Within r2SCAN+D3(BJ)-ATM+SOC, C_P (site 3 of 8) in ordered In₀.₁₂₅Ga₀.₈₇₅P (R3m, no. 160) (substituted fraction x = 1/24) (remark: doubtful: it includes the strain energy of another functional's geometry) is found to have an energy of substitution of 2.92 eV.

As_Te (site 4 of 8) in ordered Hg₀.₈₇₅Zn₀.₁₂₅Te (Pm, no. 6) (substituted fraction x = 1/16) was studied in vdW-DF3-opt2 (remark: doubtful: it includes the strain energy of another functional's geometry), where its energy of substitution equals 0.75 eV.

Within DFT (PBEsol), Ru_Ta (site 2 of 2) in Ta₃N₅ (Cmcm, no. 63) (substituted fraction x = 1/18) (remark: doubtful) is found to have an energy of substitution of 5.95 eV.

Zr_Hf (next to 6 N) in Hf₂VCN₂ (P3m1, no. 156) (substituted fraction x = 1/8) was studied in SevenNet-0 (machine-learned potential), where its energy of substitution equals 0.26 eV.

Within DFT (PBEsol), Ta substituting for Ti in Sr2HfTiO6 (C2/m) (1 in 4) is found to have an energy of substitution of 1.10 eV.

Within MACE-MPA-0 (machine-learned potential), Nb_Zn in stannite Cu₂ZnGeS₄ (I4̄2m, no. 121) (substituted fraction x = 1/5) is found to have an energy of substitution of 0.69 eV.

Within DFT-LDA, Cd_In (site 1 of 2) in In₄GaAlAs₆ (C222, no. 21) (substituted fraction x = 1/8) (remark: doubtful: it includes the strain energy of another functional's geometry) is found to have an energy of substitution of 0.86 eV.

Within DFT (PBEsol), Mn_Ti in TiF₃ (Pm3̄m, no. 221) (substituted fraction x = 1/8) is found to have an energy of substitution of 2.75 eV.

Within vdW-DF-cx, Zn_Al in SrNi₃Al₂ (P6/mmm, no. 191) (substituted fraction x = 1/12) (remark: doubtful: it includes the strain energy of another functional's geometry) is found to have an energy of substitution of 0.59 eV.

Sc substituting for Mg in Rb2NaMgF6 (Fm-3m) (1 in 4) was studied in PET-OMAD-S (machine-learned potential), where its energy of substitution equals -6.78 eV.

Within r2SCAN meta-GGA, Ta_Zr in ZrPd₇As₂ (I4/mmm, no. 139) (substituted fraction x = 1/5) is found to have an energy of substitution of 1.84 eV.

In substituting for Ag in TiAg2 (P6/mmm) (1 in 18) was studied in r2SCAN meta-GGA, where its energy of substitution equals -0.74 eV.

Within DFT-LDA, Al_Nb in Nb₃S₄ (P6₃/m, no. 176) (substituted fraction x = 1/12) (remark: doubtful: it includes the strain energy of another functional's geometry) is found to have an energy of substitution of 1.35 eV.

Li_Cu in SrCu₂Si₂ (I4/mmm, no. 139) (substituted fraction x = 1/10) was studied in PET-MAD-S 1.6 (machine-learned potential), where its energy of substitution equals 0.01 eV.

Te_S (site 3 of 3) in RbTlS₅ (Cm, no. 8) (substituted fraction x = 1/20) was studied in HSE06 hybrid DFT, where its energy of substitution equals 0.13 eV.

La substituting for Sr (16-fold site) in Sr2Pd5P2 (P4/mmm) (1 in 8) was studied in PET-OMat-S (machine-learned potential), where its energy of substitution equals -1.04 eV.

Within DFT (PBEsol), Te_Br (6-fold site) in ordered Rb₀.₅Li₀.₅Br (P4/nmm, no. 129) (substituted fraction x = 1/16) (remark: doubtful: the cell's symmetry or starting geometry may have kept it from a lower structure) is found to have an energy of substitution of 3.35 eV.

Se_O in quadruple perovskite CaMn₃V₄O₁₂ (substituted fraction x = 1/24) was studied in DFT (PBEsol), where its energy of substitution equals 5.56 eV.

Within DFT (PBEsol), Br substituting for Se (next to 3 Cd and 1 Hg) in Cd2Hg2SSe3 (R3m) (1 in 12) is found to have an energy of substitution of 0.00 eV.

Within r2SCAN+SOC, Pb_Ga in Ta₁₀Ga₆C (P3̄1m, no. 162) (substituted fraction x = 1/12) (remark: doubtful: it includes the strain energy of another functional's geometry) is found to have an energy of substitution of 2.24 eV.

Within r2SCAN+rVV10, Ga_Ge (site 2 of 3) in Ge₃Zr₂TiO₉ (P3, no. 143) (substituted fraction x = 1/9) is found to have an energy of substitution of 0.45 eV.

Within rev-vdW-DF2, Sn_Bi (site 2 of 2) in Sr₃BiO₆ (R3̄, no. 148) (substituted fraction x = 1/4) is found to have an energy of substitution of -0.13 eV.

Ga_Co in Ru₂Ir₉Co (P4/mmm, no. 123) (substituted fraction x = 1/4) was studied in r2SCAN meta-GGA (remark: doubtful: it includes the strain energy of another functional's geometry), where its energy of substitution equals -0.79 eV.

Ir substituting for In in CuAu-ordered CuInS2 (P-4m2) (1 in 8) was studied in MACE-MPA-0 (machine-learned potential), where its energy of substitution equals 2.08 eV.

Within r2SCAN meta-GGA, Pb_In (11-fold site) in Sc₃Ni₂In₄ (P6̄, no. 174) (substituted fraction x = 1/12) is found to have an energy of substitution of 0.34 eV.

Sb_Se (next to 2 Nb and 1 Rh) in RhNbSe₂Te₂ (Pm, no. 6) (substituted fraction x = 1/8) was studied in r2SCAN meta-GGA (remark: doubtful: it includes the strain energy of another functional's geometry), where its energy of substitution equals 1.42 eV.

Bi_P (next to 3 Nb and 3 Ti) in TiNb₃C₂P₂ (P3m1, no. 156) (substituted fraction x = 1/8) was studied in SevenNet-0 (machine-learned potential), where its energy of substitution equals 2.99 eV.

Within HSE06 hybrid DFT, Bi substituting for P (site 3 of 5) in Nb8AsP7 (Amm2) (1 in 14) is found to have an energy of substitution of 3.99 eV.

Hg_Zn in ordered Zn₀.₂₅Cd₀.₇₅Se (P4̄3m, no. 215) (substituted fraction x = 1/4) was studied in DFT (PBEsol), where its energy of substitution equals 0.90 eV.

I_Se (next to 4 Mg) in ordered Mg₀.₄Hg₀.₂Zn₀.₄Se (I4̄m2, no. 119) (substituted fraction x = 1/25) was studied in HSE06 hybrid DFT, where its energy of substitution equals 1.88 eV.

Se_Te in Pd₇GaAs₂Te₂ (I4/mmm, no. 139) (substituted fraction x = 1/4) was studied in HSE06 hybrid DFT, where its energy of substitution equals 0.35 eV.

Within r2SCAN+rVV10, Nb_Mo (site 2 of 4) in ordered W₀.₃₇₅Mo₀.₆₂₅ (P4mm, no. 99) (substituted fraction x = 1/20) is found to have an energy of substitution of -0.33 eV.